According to MACE-MPA-0 (machine-learned potential), Co13Fe3 (#38) has a volume of 11 Å^3/atom.